DFT results

HSE12s run on Au3Ag2MgCa (space group C2, no. 5) finished: average DOS within approximately ±0.4 eV of the Fermi level = 0.292 states/eV per atom, mixing energy relative to CaMgAg5 and CaMgAu5 in the I-4m2 structure = -40.23 meV/atom
HSE run on Ta5Zr3C8 (space group C2/m, no. 12), neutral C vacancy defect (Vac_C) (site 3 of 4), supercell size: 48 atoms finished: average DOS within approximately ±0.4 eV of the Fermi level = 0.204 states/eV per atom
HSE run on Be3Nb (space group R-3m), neutral Be vacancy (site 3 of 3), 48-atom cell finished: average DOS within approximately ±0.4 eV of the Fermi level = 0.253 states/eV per atom
HSE run on L12 Ir3V, Ir-site As (As_Ir), 4.17% As substitution finished: average DOS within approximately ±0.4 eV of the Fermi level = 0.409 states/eV per atom
GGA-PBEsol run on Pt2La3 (space group R-3, no. 148), neutral antisite Pt on the La sublattice (Pt_La) (14-fold site), supercell size: 30 atoms finished: average DOS within approximately ±0.4 eV of the Fermi level = 0.854 states/eV per atom
GGA-PBEsol run on Al3Au3La (space group Pmmn, no. 59) finished: average DOS within approximately ±0.4 eV of the Fermi level = 0.413 states/eV per atom, Voigt–Reuss–Hill shear modulus = 36.13 GPa, Young's modulus E in the Hill approximation = 97.68 GPa, ν_H = 0.352, polycrystalline longitudinal elastic wave velocity v_l = 3.958 km/s, polycrystalline shear wave velocity = 1.892 km/s
GGA-PBEsol run on In3Sn3Se8 (space group R-3m), neutral He interstitial, 28-atom cell finished: average DOS within approximately ±0.4 eV of the Fermi level = 0.381 states/eV per atom
r2SCAN+rVV10 run on PtNi5Co2Fe8 (space group Fmm2, no. 42), closely spaced dopants finished: average DOS within approximately ±0.4 eV of the Fermi level = 0.734 states/eV per atom, near-E_F spin polarization = -63.33 %, total magnetic moment per cell = 60.98 μB, largest atomic spin magnetic moment = 3.081 μB
r²SCAN run on Cs2WSBr5 (space group I4mm), P substituting for S, 1 in 4 (remark: doubtful: the average over energy may be far from the value at the Fermi level itself, and can even change the other way) finished: average DOS within approximately ±0.4 eV of the Fermi level = 0.307 states/eV per atom
GGA-PBEsol run on Zr2TaMoC4 (space group P1), Ti substituting for Ta, 1 in 4 finished: average DOS within approximately ±0.4 eV of the Fermi level = 0.360 states/eV per atom
HSE run on RuYP (space group P-62m, no. 189) finished: average DOS within approximately ±0.4 eV of the Fermi level = 0.218 states/eV per atom
r2SCAN+rVV10 run on Cr5S8 (space group C2/m), P substituting for S (site 2 of 3), 1 in 16 (remark: not the ground state) finished: average DOS within approximately ±0.4 eV of the Fermi level = 0.251 states/eV per atom, near-E_F spin polarization = 88.06 %, total magnetic moment per cell = 27 μB, largest atomic spin magnetic moment = 2.953 μB
HISS run on SnLa4Sb2 (space group I-42d, no. 122), Sn-site In (In_Sn), 1/4 substitution finished: average DOS within approximately ±0.4 eV of the Fermi level = 0.740 states/eV per atom
GGA-PBEsol run on Ga5Cu6Hf3 (space group C2/m, no. 12), neutral Ga vacancy defect (Vac_Ga) (5-fold site), supercell size: 28 atoms finished: average DOS within approximately ±0.4 eV of the Fermi level = 0.429 states/eV per atom
HISS run on Ga7Fe5Sc (space group Cm, no. 8), neutral antisite Sc on the Ga sublattice (Sc_Ga) (next to 5 Fe, 5 Ga and 2 Sc), supercell size: 26 atoms finished: average DOS within approximately ±0.4 eV of the Fermi level = 0.273 states/eV per atom, near-E_F spin polarization = -16.25 %, total magnetic moment per cell = 24.89 μB, largest atomic spin magnetic moment = 3.008 μB
GGA-PBEsol run on Rh3MnCa2 (space group R-3m, no. 166), neutral Mn vacancy defect (Vac_Mn), supercell size: 36 atoms finished: average DOS within approximately ±0.4 eV of the Fermi level = 0.784 states/eV per atom, near-E_F spin polarization = 1.48 %, total magnetic moment per cell = 3.045 μB, largest atomic spin magnetic moment = 3.140 μB
r²SCAN run on Ni2YSrGe4 (space group C2, no. 5) finished: average DOS within approximately ±0.4 eV of the Fermi level = 0.395 states/eV per atom
GGA-PBEsol run on Au5Ca (space group P6/mmm, no. 191), Au-site Pd (Pd_Au) (8-fold site), 1/30 substitution (remark: doubtful) finished: average DOS within approximately ±0.4 eV of the Fermi level = 0.337 states/eV per atom
r²SCAN run on MoTiSi (space group Pnma, no. 62) finished: average DOS within approximately ±0.4 eV of the Fermi level = 0.474 states/eV per atom
r²SCAN run on GdCa2O3 (space group C2/m, no. 12) finished: average DOS within approximately ±0.4 eV of the Fermi level = 0.189 states/eV per atom, largest atomic spin magnetic moment = 7.022 μB
r²SCAN run on Ta8Nb (space group I4/mmm, no. 139) finished: average DOS within approximately ±0.4 eV of the Fermi level = 1.295 states/eV per atom
DFT-LDA run on Pt3Ti2Hf3 (space group P63/mcm, no. 193) finished: average DOS within approximately ±0.4 eV of the Fermi level = 0.970 states/eV per atom
GGA-PBEsol run on Al2PtCo2Mo3 (space group Pm, no. 6), neutral antisite Al on the Pt sublattice (Al_Pt), supercell size: 32 atoms finished: average DOS within approximately ±0.4 eV of the Fermi level = 0.944 states/eV per atom, near-E_F spin polarization = -1.02 %, total magnetic moment per cell = 0.339 μB, largest atomic spin magnetic moment = 0.160 μB
DFT-LDA run on Ba5NbN4F2 (space group Amm2), P substituting for N (4-fold site), 1 in 16 finished: average DOS within approximately ±0.4 eV of the Fermi level = 0.208 states/eV per atom
rev-vdW-DF2 run on Al2MoNb3C2 (space group P3m1, no. 156), Nb-site vanadium (site 1 of 3), 1/12 substitution finished: average DOS within approximately ±0.4 eV of the Fermi level = 0.421 states/eV per atom
GGA-PBEsol run on In3RhMg12 (space group P4/mmm, no. 123), In-site Pb (Pb_In) (site 2 of 2), 1/6 substitution finished: average DOS within approximately ±0.4 eV of the Fermi level = 0.427 states/eV per atom
r2SCAN+D3(BJ) run on W3TaSe8 (space group Imm2, no. 44), neutral antisite W on the Se sublattice (W_Se) (site 1 of 4), supercell size: 24 atoms finished: average DOS within approximately ±0.4 eV of the Fermi level = 0.091 states/eV per atom
vdW-DF3-opt2 run on W6Ti (space group R-3m, no. 166), neutral Ti vacancy defect (Vac_Ti), supercell size: 28 atoms finished: average DOS within approximately ±0.4 eV of the Fermi level = 0.576 states/eV per atom
GGA-PBEsol run on AlTi3C (space group Cmcm, no. 63) finished: average DOS within approximately ±0.4 eV of the Fermi level = 0.689 states/eV per atom
DFT-LDA run on UAsS (space group P4/nmm), neutral As vacancy, 24-atom cell finished: average DOS within approximately ±0.4 eV of the Fermi level = 1.802 states/eV per atom, near-E_F spin polarization = 56.08 %, largest atomic spin magnetic moment = 1.704 μB
r²SCAN run on AgMg2Ca3 (space group C2/m, no. 12), neutral antisite Ag on the Mg sublattice (Ag_Mg) (next to 4 Ag, 8 Ca and 2 Mg), supercell size: 36 atoms finished: average DOS within approximately ±0.4 eV of the Fermi level = 0.733 states/eV per atom
SCAN run on Hf2Si (space group I4/mcm) finished: average DOS within approximately ±0.4 eV of the Fermi level = 0.439 states/eV per atom